DFT-r2SCAN gives Pt4Zr3As4 in I-42m a mass density of 9.815 g cm⁻³, an average nearest-neighbor distance ⟨dNN⟩ of 2.627 angstrom, a unit-cell edge length a of 6.163 angstrom, a lattice parameter c of 12.06 angstrom and an average distance from the As site to its first coordination shell of 2.784 angstrom.
HSE06+D3 gives C6H6In2Cl2Se4 in P-1 (P = 1 GPa) a mass density of 3.364 g cm⁻³, an average nearest-neighbor distance ⟨dNN⟩ of 1.475 angstrom and an average distance from the Cl site to its first coordination shell of 1.729 angstrom.